First-principles data

Compound, Symmetry, Case, Functional, Remark, Result, lab value
Cs2LiNi3F12, C2/m, -, PBE+U, -, formation enthalpy -2.38 eV/atom, -
Hf2ZrTiS8, P-42m, at 5 GPa, GGA-PBE, -, calculated Eg 0.55 eV, -
Pt2Pb7Sn, Cm, +0.5% biaxial strain in the (001) plane, GGA-PBEsol, -, volume per atom 26.5 Å3/atom, -
Sr2TiSnO6, Fm-3m, +3% uniaxial strain along [110], PET-OMat-S (machine-learned potential), -, strain energy per atom 7.948 meV atom⁻¹; uniaxial stress (tension positive) 6.451 GPa, -
In4Sb3As, P-43m, -, GGA-PBE, -, formation enthalpy -0.14 eV/atom, -
SrCu2S2, I4/mmm, -, PET-OMat-S (machine-learned potential), without LO-TO splitting, maximum zone-center phonon frequency (no LO-TO splitting) 295 cm^-1, -
TiO2, P42/nmc, on the lattice of HfO2, GW (G0W0@PBE), -, calculated Eg 2.87 eV, unstrained TiO2 (phase not stated): band gap 2.9 eV
KI, Fm-3m, at 8 GPa, GGA-PBE, -, calculated Eg 4.24 eV, "KI (B1 (NaCl-type), Fm-3m) at ambient pressure: band gap 6.2 eV"